First-principles data

When interstitial H in CuNbS3 (Pnma) (in the growth that favours it most) is calculated with r2SCAN with HSE06 band edges, the formation energy E_f of the defect with charge +1 for a Fermi level at the top of the valence band is 0.41 eV and the formation energy E_f of the defect with charge 0 for a Fermi level at the top of the valence band is 1.32 eV.

We ran r2SCAN+rVV10 with HSE06 band edges on a V(Se) center in MgZnTeSe (R3m) and found that its (2+/0) CTL above the VBM is 0.71 eV, its (2+/0) CTL below the CBM is 1.82 eV, its (0/-) CTL above the VBM is 2.21 eV and its (0/-) CTL below the CBM is 0.32 eV.

We ran DFT-HSE06 on the F(i)–Zn(In) center in cubic In2O3 (remark: Zn_In–F_i can rearrange into a lower defect) and found that its (-/2-) CTL above the VBM is 1.69 eV and its (-/2-) CTL below the CBM is 0.91 eV.

When Ce on Ge's site in TlAlGeS3 (P21/m) is calculated with r2SCAN with HSE06 band edges (remark: further charges may be stable), the number of unpaired electrons in the +1 charge state is 1 and the number of unpaired electrons in the 0 charge state is 2.